Simulation summary

When a free-standing TiO2(110) thin film (rutile, P42/mnm, 6 cation layers) (pristine surface) is calculated with r²SCAN on r²SCAN+rVV10 geometries (remark: not checked against measurements; these methods wrongly put other TiO2 phases below rutile), the excess energy over the rutile-type (P42/mnm) bulk crystal is 125.1 meV per cation.